Calculated properties

Formula  Space group  Case  Method  Remark  ΔE$_{rel}$ at q = 0, initial geometry q = +1 [eV]  Huang–Rhys factor for lattice relaxation after the charge-state change +1 → 0, evaluated in charge state 0
GaInO$_{4}$Zn  #10  pair made of a missing O atom and a missing O atom, ordered-cation model, O site with local environment In×3, Zn×1, mean 2.12 Å, and O site with local environment In×3, Zn×1, mean 2.12 Å, N↑ − N↓ equivalent to 1 μB at q = +1 and 0 μB at q = 0, q = 0 not in its lowest-energy configuration but a metastable one  HSE06 hybrid DFT  one charge is never the lowest (negative U); from an extrapolated curve; such values missed their lab check  0.85  46